BP containing 10^19.55 Be atoms/cm³, grown at 1100 °C and anion richness 0.2 (0 = anion-poor, 1 = anion-rich); HSE (25% exact exchange, 33% in cubic BN) defect energies in mass action; log10 of the p-type carrier density in 1/cm³: 19.55; chemical potential excess over saturation: 0.281 eV